Computed values

- Cd3Zn3S4Se2 (space group No. 156): PBEsol cell length a 4.002 Å, unit-cell edge length c 19.89 Å
- HfSSe (space group P3m1), sheet, 1 layer: r²SCAN (remark: doubtful) valence band maximum below the vacuum level 6.08 eV